According to r2SCAN on HSE06 geometries, N on O's site next to a vacancy of Al in θ-Al2O3 (C2/m) (charge +1, spin 1/2, on the Al site with 4 O at a mean 1.77 Å and the O site with 3 Al at a mean 1.83 Å, about C1 symmetry, nucleus: O with 3 Al at 1.74 to 1.90 Å, 2.63 Å from the atom with the most spin) (remark: in a test radical the isotropic part was over 25% off the all-electron value) has an isotropic hyperfine interaction with the oxygen-17 nucleus of -9.72 MHz and a ¹⁷O dipolar hyperfine coupling T (A∥ = a$_{iso}$ + 2T) of -3.54 MHz.